DFT results

LAK on r2SCAN geometries run on MgZnO2 (Pmc21) with Nb on 3.12% of the Mg sites (6.6×10²⁰ cm⁻³), ordered alloy, periodic array of neutral dopants, at the undoped r2SCAN lattice, no spin-orbit coupling (remark: not checked against measurements) finished: mean energy of the second-lowest majority-spin Nb d level in the conduction band above the valence band edge = 5.09 eV, lower band edge of the next-to-lowest majority-spin Nb d level inside the conduction band, above EV = 4.99 eV, top of the second-lowest majority-spin Nb d level in the conduction band above the valence band edge = 5.27 eV, filling of the second-lowest majority-spin Nb d level in the conduction band = 0.0 %, share on Nb of the second-lowest majority-spin Nb d level in the conduction band = 60 %